Ru(C2H5)(CO)* dissociation into Ru(CO)* and C2H5* on Ru(10-11) by optB88-vdW//rev-vdW-DF2 (remark: this method puts whole depositions too far uphill) -> ΔE_r (each adsorbed species calculated separately) -0.10 eV
the reaction HCOOH* → HCOO* + H* on Mo(110) precovered with 10.7 O per nm², 1.12 nm² cell by optB88-vdW//rev-vdW-DF2 (remark: not checked against measurements; the layer rearranges into a lower form than its reference; the layer has a lower arrangement that the search missed) -> ΔE_r (each adsorbed species calculated separately) -1.07 eV